MS1 gives Ti₃AuN (#221) a density of electronic states g(E) within roughly 0.2 eV on either side of the Fermi level of 0.717 states/eV per atom, a near-EF spin polarization of 56.94 % and a largest local magnetic moment (spin contribution) of 0.293 μB.